DFT results

When a neutral Fe-on-Pt antisite in Fe3Co4Pt [I4/mmm] (32-atom cell, from the pure elements) is calculated with PET-OMat-S (machine-learned potential), the formation energy is 0.00 eV. When ordered Sc₂Te₀.₇₅S₀.₂₅ [I4mm] is calculated with PET-MAD-S 1.6 (machine-learned potential), the formation energy is -0.95 eV/atom. We ran DFT (PBEsol) on a (001) thin film of Fe₂Ir₅Ni₂ (about 11 Å thick (on the ordered crystal's own axes)) (remark: not the ground state) and found that its magnetic moment is 0.63 μB/atom. We ran DFT (PBEsol) on the (101̄0) face of Ag₅Se [P6̄2m] (13.1 Å film) and found that its mean distance to the nearest neighbour is 2.732 Å, its distance between the film's outermost nuclei is 12.39 Å and its shortest distance between two atoms is 2.598 Å. When Y₃PSb₂ [I4/mmm] is calculated with DFT-LDA, the density of states within about 0.2 eV of the Fermi level is 0.140 states/eV per atom. We ran DFT (PBEsol) on a (100) thin film of CaMgBi (about 9 Å thick (on the ordered crystal's own axes), with Sr for the outermost Ca) and found that its mean distance to the nearest neighbour is 3.152 Å, its height between the outermost atoms is 7.039 Å and its distance from a replaced site to the nearest atom of the rest of the film is 3.322 Å. We ran r2SCAN meta-GGA on Br_C in tetragonal YC₂ (1 in 16) and found that its lattice constant a is 3.764 Å, its lattice constant c is 6.273 Å, its mean distance from the doped site to its nearest neighbour is 2.011 Å and its change in volume per atom is 6.234 %. We ran vdW-DF on BaPt₄Al₆ [P6̄m2] and found that its density of states within about 0.4 eV of the Fermi level is 0.360 states/eV per atom. We ran r2SCAN+D4 on Rb3AuI2 [I4/mmm] (remark: doubtful) and found that its hole mass (harmonic mean over directions) is 1.996 m_e. When ordered TiTa₀.₅Nb₀.₅Co₆ [P4/mmm] is calculated with PBEsol+DMFT, the largest lasting moment of a d shell in the paramagnet is 0.265 μB and the largest instantaneous moment of a d shell is 1.730 μB. We ran GAM on Zr2Rh2SbAs [P-4m2] and found that its bulk modulus is 126 GPa. When a (110) thin film of RhPt₄ (about 9 Å thick ({210} on the underlying cubic axes), with Pd for the outermost Pt) is calculated with HSE06 hybrid DFT, the density of states within about 0.2 eV of the Fermi level is 0.755 states/eV per atom. When the (11-20) surface of AlB2-type BaGa2 [P6/mmm] (17.5 Å film) is calculated with r2SCAN meta-GGA, the density of states within about 0.2 eV of the Fermi level is 0.739 states/eV per atom. When AgCu₃Zn₄ [P4/mmm] is calculated with HISS, the density of states within about 0.4 eV of the Fermi level is 0.195 states/eV per atom. When S_Br in Ba₂HgO₂Br₂ [C2/m] (1 in 8) is calculated with r2SCAN meta-GGA, the substitution energy is 2.75 eV. We ran HSE06 hybrid DFT on Ta₅Sb₄ [I4/m] and found that its density of states within about 0.4 eV of the Fermi level is 0.320 states/eV per atom. When I substituting for Se in MgCu2SnSe4 [P-42m] (3.12% I) is calculated with DFT (PBEsol), the density of states within about 0.4 eV of the Fermi level is 0.138 states/eV per atom. We ran DFT (PBEsol) on Zn₂Sn₂GeO₈ [C2/m] (remark: without LO-TO splitting) and found that its highest zone-center phonon is 688 cm-1. We ran HSEsol on a (001) thin film of NaP (about 10 Å thick, with Cs for the outermost Na) and found that its ionization potential is 1.57 eV. We ran EAM (force field) on Fe₃Ni₈ [C2/m] and found that its volume is 10.5 Å³/atom. When Zn_In (site 1 of 2) in RbAcIn₂Br₆ [R3] (1 in 6) is calculated with HSE06 hybrid DFT, the computed widest gap near the Fermi level is 1.193 eV, the computed gap between filled and empty levels is 1.097 eV, the net spin moment of the cell is 1 μB and the largest spin moment on one atom is 0.360 μB. When the (001) face of SrHN [Cmcm] (16.3 Å film) is calculated with HSE06 hybrid DFT, the electron affinity is 1.06 eV. When Cu_Si in A15 Mo₃Si [Pm3̄n] (1 in 8) is calculated with r2SCAN meta-GGA, the density of states within about 0.4 eV of the Fermi level is 0.451 states/eV per atom. We ran DFT (PBEsol) on Cu4Sn2Te5S [P1] and found that its mean distance from Te to its 4 nearest neighbours is 2.648 Å.